Calculated properties

HSE06 run on olivine-type LiInGeO4, carriers: electrons finished: HSE06 minimum direct CB1–CB2 splitting near the CBM = 1.79 eV, HSE06 minimum same-k energy spacing from the lowest conduction band to the next near the conduction band minimum (up to 5 eV) = 1.79 eV
r²SCAN run on Nd4TaN5 (No. 12) finished: energy width ΔE of the transparent range above the lowest plasmon resonance = 0.00 eV, spectral width of the hyperbolic region = 0.00 eV, C* value in CIELAB colour space = 14, L* = 47, a* = -7, colour coordinate b* = -13